With HSE06, we obtain for Pb4GaTaO8 (space group Cmmm) an electron effective mass m* of 0.36 mₑ.
Calculations on Al8Ni2Nb (space group Immm) (+4.5% biaxial strain in the (100) plane) with PBEsol yield a strain energy of 31.86 meV per atom and a mean biaxial stress (tension positive) of 7.354 GPa.
With AM05, we obtain for SnAg2Mn (space group Fm-3m) (on the lattice of MnPd2Sn) a total magnetic moment per atom of 1.00 μB per atom.
With HSE06+D3, we obtain for bismuth selenide iodide (BiSeI) (space group P2_1/m) a calculated E_g of 1.92 eV. In the lab, BiSeI (SbSI type, Pnma) shows a band gap of 1.32 eV.
With LDA, we obtain for CoMn2Si (space group I4/mmm) an orbital moment of the most magnetic element of 0.014 μB, a VRH Poisson's ratio of 0.297, a longitudinal sound velocity v_l (polycrystalline) of 7.331 km s⁻¹, a v_t (polycrystal) of 3.940 km s⁻¹ and an elastic Debye temperature θ_D of 599.9 K.
With r2SCAN, we obtain for ZnY2SnN4 (space group I-42m) a cell volume per atom of 15.9 Å³ per atom.
Calculations on zincblende vanadium(II) sulfide with r2SCAN yield a calculated E_g of 0.00 eV.
With PBEsol, we obtain for CoZrGe (space group Pnma) (+2% uniaxial strain along [010]) a calculated E_g of 0.00 eV.